Calculated properties

Compound; Symmetry; Case; Functional; Remark; Result
4H-silicon carbide; P63mc; carbon-site vacancy, in its lowest form at each charge; r²SCAN; not checked against measurements; "algebraically smallest eigenvalue of Pij, the elastic dipole tensor, in the +1 charge state with EF at the valence-band edge (positive if the crystal expands) -4.9 eV; elastic dipole tensor, middle principal component, q = +1, EF at VBM, positive if the defect expands the lattice -4.7 eV; highest principal component of the elastic dipole tensor, P_max (charge state +1, Fermi level at the valence band maximum, positive for expansion of the host) 6.1 eV"
wurtzite AlN; P63mc; C on N's site next to a vacancy of Al, in its lowest form at each charge; HSE06; "the pair may not be bound; not checked against measurements"; "algebraically smallest eigenvalue of Pij, the elastic dipole tensor, in the -3 charge state with EF at the valence-band edge (positive if the crystal expands) -7.9 eV; elastic dipole tensor, middle principal component, q = -3, EF at VBM, positive if the defect expands the lattice 23.0 eV; highest principal component of the elastic dipole tensor, P_max (charge state -3, Fermi level at the valence band maximum, positive for expansion of the host) 27.9 eV"
m-hafnium oxide; -; complex formed by a copper interstitial and carbon replacing oxygen, in its lowest form at each charge; HSE06; "the supercell may bias an open shell's anisotropy; not checked against measurements"; "P_min (q = 0), lowest principal value of the elastic dipole tensor Pij (P > 0 for expansion) 9.7 eV; middle principal value of the elastic dipole tensor Pij at q = 0 (positive = expands the crystal) 11.9 eV; largest principal value of the elastic dipole tensor in charge state 0 (positive for lattice expansion) 20.5 eV"
InGaZnO4 (IGZO); P2/m; complex formed by antisite zinc on the gallium sublattice and lithium replacing zinc, with its cations ordered, in its lowest form at each charge; DD-r2SCAN; "the supercell may bias an open shell's anisotropy; not checked against measurements"; "algebraically smallest eigenvalue of Pij, the elastic dipole tensor, in the +1 charge state with EF at the valence-band edge (positive if the crystal expands) 4.9 eV; elastic dipole tensor, middle principal component, q = +1, EF at VBM, positive if the defect expands the lattice 5.3 eV; highest principal component of the elastic dipole tensor, P_max (charge state +1, Fermi level at the valence band maximum, positive for expansion of the host) 10.7 eV"
theta-alumina; C2/m; chlorine interstitial, in the lowest form on its migration path; HSE06; not checked against measurements; "algebraically smallest eigenvalue of Pij, the elastic dipole tensor, in the -1 charge state with EF at the valence-band edge (positive if the crystal expands) 3.2 eV; elastic dipole tensor, middle principal component, q = -1, EF at VBM, positive if the defect expands the lattice 28.6 eV; highest principal component of the elastic dipole tensor, P_max (charge state -1, Fermi level at the valence band maximum, positive for expansion of the host) 40.0 eV"